[PET-OMat-S (machine-learned potential)] ordered Ge0.25Si0.75 [R3m], -1% biaxial strain in the (0001) plane: energy relative to the unstrained structure = 2.598 meV/atom, mean biaxial stress (tension positive) = -1.997 GPa
[PET-OMat-S (machine-learned potential)] AsP3 [Cm] (remark: doubtful: it includes the strain energy of another functional's geometry): formation energy = 0.0 eV/atom